Simulation summary

We ran r2SCAN+rVV10 with HSE06 band edges on P63/mmc Ti2AlC(0001) on F-43m YNiBi(110) (remark: this method failed a lab check: a barrier's change between two metals on one substrate) and found that its barrier height ΦBn is 0.02 eV and its barrier height ΦBp is 0.20 eV.

We ran r2SCAN+rVV10 with HSE06 band edges on the Pt3Sn(111)–AlF3(11−20) interface and found that its barrier height ΦBn is 1.89 eV.

We ran r2SCAN+rVV10 with HSE06 band edges on rhombohedral NaHF2(01-12) with a tetragonal TiGa3(001) overlayer (remark: this method failed a lab check: a barrier's change between two metals on one substrate) and found that its barrier height ΦBn is 1.44 eV and its barrier height ΦBp is 7.97 eV.

We ran r2SCAN+rVV10 with HSE06 band edges on hexagonal TlInS2(0001) with a hexagonal V2AlC(0001) overlayer (remark: this method failed a lab check: a barrier's change between two metals on one substrate) and found that its barrier height ΦBn is 0.28 eV and its barrier height ΦBp is 0.50 eV.